Within BEEF-vdW, FeCo2Mg4 (I4/mmm) (on the lattice of FeCo2Al4) is found to have a magnetic moment of 0.35 μ_B/atom.
Al3Co4Ge (P4/mmm) (under biaxial strain of -3% in the (001) plane) was studied in PBEsol, where its magnetic moment equals 0.08 μ_B/atom.
Within MS2, PtCuMnSc (F-43m) is found to have a magnetic moment of 1.08 μ_B/atom.
Within r²SCAN, CoFe2 (I4/mmm) (at 12 gigapascals) is found to have a magnetic moment of 2.44 μ_B/atom.
Within PBEsol+U, NiGdAs (P63/mmc) is found to have a magnetic moment of 2.39 μ_B/atom.
Within r²SCAN, ordered Hf0.5Zr0.5Mn2 (F-43m) is found to have a magnetic moment of 0.76 μ_B/atom.
Within r2SCAN+SOC, OsMn2C6As6 (P-31m) is found to have a magnetic moment of 0.67 μ_B/atom.
Within PBEsol, GaMnIr2 (P4/mmm) is found to have a magnetic moment of 1.03 μ_B/atom.
Within WC, CrNi3 (Pm-3m) (on the lattice of CrIr3) is found to have a magnetic moment of 0.57 μ_B/atom.
Ca3FeNb2O9 (P-3m1) was studied in AM05+SOC, where its magnetic moment equals 0.12 μ_B/atom.
Within HSE06, Zr2VCr (R-3m) is found to have a magnetic moment of 0.50 μ_B/atom.
Within LDA, Al5TiY4 (P4/mmm) is found to have a magnetic moment of 0.07 μ_B/atom.